{"formula": "BeAl3ZrO3(BO3)3", "sg": "R32", "xc": "r²SCAN", "heat of formation [eV/atom]": -2.96}